Computed values

HfMoFe4 (space group F-43m)
functional: r2SCAN
abs(m_spin) on Hf (SOC): 0.27 μ_B
abs(m_spin) on Mo (SOC): 0.33 μ_B
abs(m_spin) on Fe (SOC): 2.57 μ_B
spin contribution to the total magnetic moment with SOC: 9.60 μB per formula unit

Hf3IrN (space group Cmcm)
functional: r2SCAN
unscreened free-carrier plasma energy ħω_p: 2.98 eV
unscreened plasma energy (minimum over polarisation directions): 2.25 eV
first (lowest) plasmon energy: 15.46 eV
fraction of incident sunlight absorbed by an opaque specimen: 47 %
visible light transmittance of a 10 nm film: 27 %
hyperbolic spectral bandwidth Δ(ħω): 0.00 eV

TiNb6In2 (space group C2/m)
functional: r2SCAN
minimum Nb–Nb interatomic distance: 2.64 Å
shortest Ti–Nb bond length: 2.90 Å
shortest Nb–In bond length: 2.92 Å

La6Co2In (space group C2/m)
functional: r2SCAN
Im ε_inter at ħω = 0.5 eV: 74
Im ε_inter at ħω = 0.75 eV: 53
Im ε_inter at ħω = 1 eV: 46
Im ε_inter at ħω = 1.25 eV: 35
Im ε_inter at ħω = 1.5 eV: 28
Im ε_inter at ħω = 2 eV: 24

MgNi2IrC (space group P4/mmm)
functional: r2SCAN
plasma energy: 3.72 eV
rms band velocity at the Fermi level: 4.44 ×10⁵ m/s
λ × ρ0: 18.6 ×10⁻¹⁶ Ω m²
smallest principal plasma frequency: 3.57 eV
ωp,max: 4.01 eV
best-axis ρλ: 13.7 ×10⁻¹⁶ Ω m²

CoPdAs (space group P4/nmm)
functional: r2SCAN
formation energy: -0.3 eV per atom

SrCuSn3 (space group I4mm)
functional: r2SCAN
C_abs/V of a small sphere in water (400–700 nm): 12 μm²/μm³
C_abs/V of a small sphere in water (700–1350 nm): 4.0 μm²/μm³

CuInZrS3 (space group P2_1/m)
functional: r2SCAN
B/G: 2.45
longitudinal wave velocity: 3.67 km s⁻¹
shear sound velocity: 1.89 km s⁻¹
average sound velocity: 2.11 km s⁻¹
Debye temperature θD: 224 K
minimum lattice thermal conductivity: 0.53 W/mK